Calculated properties

compound & space group & system & functional & result \\
\hline
MnRuRhSb & F-43m & - & r²SCAN + spin-orbit coupling & orbital moments (spins along a, Mn) 0.018 μB; orbital moments (spins along a, Ru) -0.014 μB; orbital moments (spins along a, Rh) 0.017 μB \\
Sc5Ga2As & Amm2 & - & r2SCAN & volume 20 Å³/atom \\
Rh2PdSb & P4/mmm & - & r2SCAN & absorption of a small sphere in water (400 to 700 nm) 9.8 μm²/μm³; absorption of a small sphere in water (700 to 1350 nm) 2.3 μm²/μm³ \\
Li2ZrSnSe4 & P2/m & - & r2SCAN & mean Bader basin volume (Li) 4.1 Å³; mean Bader basin volume (Zr) 14.1 Å³; mean Bader basin volume (Sn) 21.1 Å³; mean Bader basin volume (Se) 34.0 Å³ \\
Zn3(BO3)(PO4) & Cm & - & r2SCAN & field gradient Vzz (B) 2.65 ×10²¹ V/m²; field gradient's asymmetry (B) 0.03; quadrupole coupling size (B) 2.60 MHz; highest NQR line (B) 1.30 MHz \\
CsSrYBr6 & P-31c & - & r²SCAN+rVV10 & mean electron mass 9.70 m_e \\
Ba6RhZn2 & P21/c & - & r2SCAN & volume 45 Å³/atom \\
C7H6N2 & P2_1 & - & HSE06 & theoretical least direct gap 4.39 eV; theoretical band gap with spin-orbit coupling 4.23 eV \\
V2Pd5Au5 & P-1 & - & r2SCAN & states at Fermi level with spin-orbit coupling 0.58 per eV per atom \\
Sc3Co2Si4 & C2/m & - & r2SCAN & states at the Fermi level 0.54 per eV per atom \\
cubic double perovskite Sr2MnWO6 & Fm-3m & - & r²SCAN+U shifted to the HSE06 gap & onset of direct absorption at 10 per μm 4.51 eV; direct absorption at 589 nm 0.00 per μm; efficiency of an ideal solar cell 0.5 μm thick by direct absorption 4.4 % \\
KNa2InCl4 & P2/m & - & r²SCAN+rVV10 & hole mass (at 2° from the normal to the ab plane) 0.93 m_e; hole mass (at 2° from a) 3.8 m_e; hole mass (along b) 4.7 m_e \\
Zr2NiRuSb2 & I-42d & - & r2SCAN & electrons per atom (filled shells, Zr 4d) 3.1; band centre from the valence band top (filled shells, Zr 4d) -2.12 eV; electrons per atom (filled shells, Ni 3d) 8.9; band centre from the valence band top (filled shells, Ni 3d) -2.19 eV; electrons per atom (filled shells, Ru 4d) 7.6; band centre from the valence band top (filled shells, Ru 4d) -2.00 eV \\
CuAl2O4 & Fd-3m & - & HSE06 & sizes of the largest moments within atomic spheres (Cu) 0.78 μB \\
Ra4PbTe5 & I4/mmm & - & r²SCAN+rVV10 & mean Bader charge (Ra) 1.43 e; mean Bader charge (Pb) 0.84 e; mean Bader charge (Te) -1.32 e \\
Na3In3HfS8 & R-3m & - & HSE06 & theoretical band gap 2.4 eV \\
Nb3Co5B2 & P4/mbm & - & r2SCAN & volume 12 Å³/atom \\
LaSi2P6 & Cmc21 & - & r2SCAN & shear modulus 40.8 GPa; Young's modulus 101 GPa; Poisson ratio 0.24; density 3.34 g/cm³; hydrostatic bulk modulus 64.7 GPa; universal anisotropy index 0.27 \\
Ag2PbP2O7 & P-1 & - & r2SCAN & hole mass (at 8° from the normal to the bc plane) 3.8 m_e; hole mass (at 8° from b) 7.7 m_e; hole mass (at 7° from the normal to the ab plane) 22 m_e \\
MgGaAl2 & P4/mmm & - & r2SCAN & colour CIELAB (L*) 95; colour CIELAB (a*) 0.00; colour CIELAB (b*) 1; colour CIELAB (C*) 1 \\
K3Ni2SbO6 & C2/m & - & HSE06 & theoretical band gap 4.2 eV \\
CsYCoBr6 & C2 & - & r²SCAN+U+rVV10 & band centre from the valence band top (filled shells, Br 4p) -1.35 eV \\
Zr2NiAl8 & P4/mmm & - & r2SCAN & shear modulus 74.7 GPa; Young's modulus 184 GPa; Poisson ratio 0.23; density 4.20 g/cm³; hydrostatic bulk modulus 115 GPa; universal anisotropy index 0.05 \\
NiRh5Zn4 & P4/mmm & - & r2SCAN & unscreened plasma energy of free electrons 5.95 eV; least unscreened plasma energy over polarisations 4.87 eV; lowest plasmon 19.31 eV; plasmonic quality −ε1/ε2 at 633 nm 0.22; sunlight absorbed by an opaque piece 34 %; daylight through a 10 nm film 25 % \\
Ca5Au4Ga & P4/mmm & - & r2SCAN & absorption of a small sphere in water (400 to 700 nm) 40 μm²/μm³; absorption of a small sphere in water (700 to 1350 nm) 3.8 μm²/μm³ \\
Sc3FeCo2 & P4/mmm & - & r2SCAN & net moment 0.4 μB/atom \\
Co4Ga3Al & P4/mmm & - & r2SCAN & reflectance (450 nm) 42 %; reflectance (550 nm) 47 %; reflectance (633 nm) 50 %; reflectance (650 nm) 50 % \\
Ba3Mg2Au4 & C2/m & - & r2SCAN & elastic constant (C46) 0.5 GPa \\
Ra3Yb4O9 & R32 & - & r2SCAN & magnetisation 0.17 T \\
NaPtF5 & C2/c & - & r²SCAN shifted to the HSE06 gap & refractive index at 589 nm (nearly perpendicular to the bc plane) 1.64; refractive index at 589 nm (along b) 1.66; refractive index at 589 nm (at 5° from c) 1.75 \\
Mg6Al7 & R-3m & - & r2SCAN & unscreened plasma energy of free electrons 6.59 eV; least unscreened plasma energy over polarisations 5.43 eV; lowest plasmon 13.67 eV; plasmonic quality −ε1/ε2 at 633 nm 1.7; sunlight absorbed by an opaque piece 14 %; daylight through a 10 nm film 14 % \\
Ca2Ni4GaSn3 & P-4m2 & 119Sn Mössbauer spectroscopy & r2SCAN & mean isomer shift against CaSnO3 or SnO2 1.75 mm/s \\